First-principles data

Compound, Case, Theory, Remark, Result
hydroxylated (0001) surface of α-Al2O3 with a bridging OH coverage of 15.3 per nm², "ordered monolayer of the silanetriol C11H26O3Si (O-H* + R-Si(OH)3 → O-Si(OH)2R* + H2O, R = undecyl)", BEEF-vdW on rev-vdW-DF2 geometries, this kind of calculation missed its lab check; the silanes aren't cross-linked, grafting density that minimizes the energy per molecule (candidates 3.41 and 5.11) 3.41 molecules/nm²
bare monoclinic ZrO2(-111), "ordered monolayer of the amine C4H11N (R-NH2 → RNH2*, R = butyl)", optB88-vdW on rev-vdW-DF2 geometries, this kind of calculation missed its lab check, grafting density that minimizes the energy per molecule (candidates 2.25 and 4.51) 2.25 molecules/nm²
bare Cu(100), "ordered monolayer of the alkyne C10H18 (R-C≡CH → RCC* + ½ H2, R = octyl)", r2SCAN+rVV10 on rev-vdW-DF2 geometries, this kind of calculation missed its lab check, "grafting density σ with minimum energy per molecule (σ = 3.94, 4.51 or 5.26) 3.94 molecules/nm²"
bare Mo(110) surface, "ordered monolayer of the carboxylic acid C7H6O2 (R-COOH → RCOO* + ½ H2, R = phenyl)", rev-vdW-DF2, "this kind of calculation missed its lab check; at one density or more, a carboxylate has bent over, and binds through its carbon too", "grafting density σ with minimum energy per molecule (σ = 3.58, 4.09 or 4.77) 3.58 molecules/nm²"
bare W(110) surface, "ordered monolayer of the thiol C11H24OS (R-SH → RS* + ½ H2, R = 11-hydroxyundecyl)", r2SCAN+rVV10 on rev-vdW-DF2 geometries, this kind of calculation missed its lab check, "grafting density σ with minimum energy per molecule (σ = 3.54, 4.04 or 4.72) 3.54 molecules/nm²"
clean monoclinic HfO2(001), "ordered monolayer of the carboxylic acid C9H18O2 (R-COOH → RCOO* + H*, R = octyl, H* on a surface anion)", rev-vdW-DF2, "this kind of calculation missed its lab check; at one density or more, includes a rearrangement of the surface", grafting density that minimizes the energy per molecule (candidates 2.53 and 3.79) 2.53 molecules/nm²
pristine (100) face of TiN, "ordered monolayer of the amine C12H27N (R-NH2 → RNH2*, R = dodecyl)", optB88-vdW on rev-vdW-DF2 geometries, this kind of calculation missed its lab check, "grafting density σ with minimum energy per molecule (σ = 3.2, 3.74 or 4.48) 3.20 molecules/nm²"
bare Ru(0001), "ordered monolayer of the thiol C7H8S (R-SH → RS* + ½ H2, R = benzyl)", BEEF-vdW on rev-vdW-DF2 geometries, this kind of calculation missed its lab check, "grafting density σ with minimum energy per molecule (σ = 3.17, 3.97 or 4.54) 3.17 molecules/nm²"
bare rutile TiO2(110), "ordered monolayer of the phosphonic acid C12H27O3P (R-PO(OH)2 → RPO3H* + H*, R = dodecyl, H* on a surface anion)", BEEF-vdW on rev-vdW-DF2 geometries, "this kind of calculation missed its lab check; sensitive to the slab's thickness; at one density or more, not every molecule is bonded to the surface; at one density or more, protons moved, so the layer isn't quite the equation's product", "grafting density σ with minimum energy per molecule (σ = 2.61, 3.49 or 5.23) 2.61 molecules/nm²"
pristine (111) face of Cu2O, "ordered monolayer of the thiol C12H23F3S (R-SH → RS* + H*, R = 12,12,12-trifluorododecyl, H* on a surface anion)", rev-vdW-DF2, "this kind of calculation missed its lab check; a non-stoichiometric surface may be more stable; at one density or more, includes a rearrangement of the surface", grafting density that minimizes the energy per molecule (candidates 2.15 and 3.23) 2.15 molecules/nm²